PBEsol+D3(BJ) run on KHI2 in I4/mcm finished: formation enthalpy = -1.1 eV per atom
DD-PBE0 run on InMg2NaS4 in I-42m finished: calculated band-gap energy = 4.4 eV
MS-PBEl run on Li2Cs3I5 in Imm2 finished: cell volume per atom = 47 Å³ per atom
vdW-DF-C09 run on AlIr2Mo in P4/mmm finished: DOS within ~0.2 eV of EF = 0.318 states/eV per atom, Fermi-surface average of vF = 6.696 10⁵ m/s